According to DFT-PBEsol, Na4H3F [Pm-3m] has a hole conductivity effective mass (directional harmonic mean) of 1.402 m_0. According to rVV10, SnZnS2 [P-6m2] (remark: doubtful) has a hole conductivity effective mass (directional harmonic mean) of 1.416 m_0. At the revTPSS level, SrPbTi2O6 [P4/mmm] (+0.75% biaxial strain in the (001) plane) (remark: doubtful) shows a hole conductivity effective mass (directional harmonic mean) of 1.616 m_0. At the GFN1-xTB (tight binding) level, ordered W0.5Mo0.5S2 [P-6m2] (+1.5% biaxial strain in the (0001) plane) (remark: doubtful: it relaxed to a cell whose proportions differ from the given one's by over 8%) shows a hole conductivity effective mass (directional harmonic mean) of 0.675 m_0, a strain energy per atom of 5.030 meV/atom and an average in-plane normal stress (+ tensile, − compressive) of 3.035 GPa. At the GLLB-SC level, TiGeSiO6 [P2] (remark: doubtful) shows a hole conductivity effective mass (directional harmonic mean) of 3.150 m_0. At the DFT-PBE level, GePb2O6 [C222] (remark: doubtful) shows a hole conductivity effective mass (directional harmonic mean) of 5.365 m_0. According to r2SCAN+rVV10, SnPbSSe [Pmc21] has a hole conductivity effective mass (directional harmonic mean) of 0.467 m_0. According to DFT-PBE, a sheet of Sn2GeMgO4 (+1.6% uniaxial strain along a shortest lattice vector) has a hole conductivity effective mass (directional harmonic mean) of 3.946 m_0. At the DFT-PBE level, WMoS2Se2 [P-6m2] (-0.5% uniaxial strain along [1-100]) shows a hole conductivity effective mass (directional harmonic mean) of 0.760 m_0. At the DFT-r2SCAN level, CaBaZr2O6 [P4/mmm] (remark: doubtful) shows a hole conductivity effective mass (directional harmonic mean) of 1.280 m_0. At the DFT-r2SCAN level, ordered Cd0.25Zn0.75S [P3m1] shows a hole conductivity effective mass (directional harmonic mean) of 0.547 m_0. According to DFT-r2SCAN, Al2BN3 [P3m1] (at 4 GPa) has a hole conductivity effective mass (directional harmonic mean) of 0.816 m_0.